DFT results

With PBEsol, we obtain for the band of the Hf-O stretch of OH bonded to Hf (one mode per cell) at the reacting site before the step Hf-O-H* + Ti(OMe)4 → Hf-O-Ti(OMe)3* + MeOH (earlier: HfCl4 binds at O-H and loses Cl as HCl, then H2O replaces the grafted group's Cl with OH, releasing HCl (three times)) on α-cristobalite SiO2(101) with a single-silanol density of 4.9 nm⁻² (computational cell 1.6 nm² in area) (remark: not checked against measurements; less sure, as it couples to atoms that were held) an infrared band strength per cell for out-of-plane polarisation of 71 km/mol.

With PBEsol, we obtain for the band of the antisymmetric deformation of CH3 bonded to Si (mixed with the umbrella of CH3 bonded to N; 5 modes per cell) at the reacting site after the step SiMe3(NMe2) → SiMe3* + NMe2* on clean (0001) surface of the β polymorph of Si3N4 (computational cell 1.5 nm² in area) (remark: not checked against measurements; the product may have lower forms) an infrared band strength per cell for out-of-plane polarisation of 9.5 km/mol.

Calculations on the band of the O-H stretch of hydrogen-bonded OH bonded to Ga and In (the lower in wavenumber of 2 such; one mode per cell) at the reacting site after the step O-H* + MoO2Cl2 → O-MoO2Cl* + HCl on a-InGaZnO4 (6.9 OH/nm²) (computational cell 1.2 nm² in area) with PBEsol (remark: not checked against measurements; one small patch, and a learned potential made the glass; the product may have lower forms; rough, from few k-points) yield an infrared band strength per cell, summed over the two in-plane axes of 2300 km/mol.

With r2SCAN+rVV10, we obtain for the band of the antisymmetric deformation of CH3 bonded to Si (4 modes per cell) at the reacting site after the step O-H* + O-SiMe2(NMe2)* → (O)2SiMe2* + HNMe2 (earlier: SiMe2(NMe2)2 binds at O-H and loses NMe2 as HNMe2) on surface-hydroxylated α-Al2O3(0001) with bridge-bonded OH at an areal density of 15.3 nm⁻² (computational cell 1.4 nm² in area) (remark: not checked against measurements; the product may have lower forms) an infrared band strength per cell for out-of-plane polarisation of 2.6 km/mol.

Calculations on the band of the N-C stretch of CH3 bonded to N (mixed with the C-C stretch of CH3 bonded to C; N-C stretch of CH2 bonded to C and N; 2 modes per cell) at the reacting site after the step N-H* + Hf(NEtMe)4 → N-Hf(NEtMe)3* + HNEtMe on Si(100)-(2×1), with one NH2 and one H on each dimer, and every NH2 on the same side of the row (1.2 nm² cell) with r2SCAN+rVV10 (remark: not checked against measurements; the product may have lower forms) yield an infrared band strength per cell for out-of-plane polarisation of 12 km/mol.

Calculations on the band of the bend of SH bonded to three Mo (the lower in wavenumber of 2 such; one mode per cell) at the reacting site after the step H2S → SH* + H* (H2S dissociates at a bond to H) on Mo(110), with half a layer of O in threefold hollows (2×1) (1.1 nm² cell) with r2SCAN+rVV10 (remark: not checked against measurements; the product may have lower forms) yield an infrared band strength per cell for out-of-plane polarisation of 0.0 km/mol.